[MS0] Au₅Al (space group P4/mmm): electronic DOS in a window of about ±0.2 eV centered on the Fermi energy = 0.275 states/eV per atom
[DFT (r2SCAN)] MgAl2O4 spinel (space group Fd-3m), -1.5% biaxial strain in the (110) plane: calculated minimum direct band gap = 6.323 eV
[MACE-MPA-0 (machine-learned potential)] BeCuGaSe₃ (space group Cc), (001)-plane biaxial strain: +0.5%: elastic strain energy = 0.434 meV per atom, mean biaxial stress (tension positive) = 0.664 GPa
[PET-OMat-S (machine-learned potential)] NbCrMo₆ (space group P4/mmm): lowest Γ-point phonon frequency excluding acoustic modes (imaginary reported as negative) = 140.0 cm-1
[MACE-MPA-0 (machine-learned potential)] CaP₂GeO₆ (space group R3̄), lattice parameters set to CaB₂GeO₆ values: c44 = 3.27 GPa, VRH Poisson's ratio = 0.439
[r²SCAN+rVV10] NbW₂Mo₄ (space group I4mm): electronic DOS in a window of about ±0.2 eV centered on the Fermi energy = 0.416 states/eV per atom
[CHGNet 0.3.0 (machine-learned potential)] Au3InSb2 (space group Cmcm), -1% uniaxial strain along [100]: atomic volume = 23.9 Å3/atom
[DFT-PBEsol] Na2LaScTe4 (space group P2/m): bulk modulus = 32 GPa
[PET-OMat-S (machine-learned potential)] Pb₇HgSe₇Te (space group P3m1): atomic volume = 37.2 Å3/atom
[hybrid DFT (HSE06)] CuOF (space group C2/m) (remark: doubtful: it includes the strain energy of another functional's geometry): ΔEf = -0.75 eV per atom
[DFT (r2SCAN)] B₅AlP₅As (space group P3m1), uniaxially strained by +3% along [112̄0], zero transverse strain: electronic DOS in a window of about ±0.4 eV centered on the Fermi energy = 0.038 states/eV per atom, elastic strain energy = 10.89 meV per atom, σ (uniaxial, tension positive) = 8.701 GPa
[optPBE-vdW] Fe6CoRh (space group P-4m2) (remark: doubtful: it includes the strain energy of another functional's geometry): ΔEf = 0.04 eV per atom
[SevenNet-0 (machine-learned potential)] Ti₅Co₄Ag (space group P4/mmm): bulk modulus = 146 GPa
[DFT-PBEsol] MgLaIrGe₂ (space group I4̄m2), uniaxial [001] strain of +3.6%: atomic volume = 19.5 Å3/atom
[DFT (LDA)] VMo₈ (space group I4/mmm), (001)-plane biaxial strain: +0.8%: atomic volume = 14.9 Å3/atom
[MS-B86bl] Lu₂ZnNi₂ (space group Immm): electronic DOS in a window of about ±0.2 eV centered on the Fermi energy = 0.564 states/eV per atom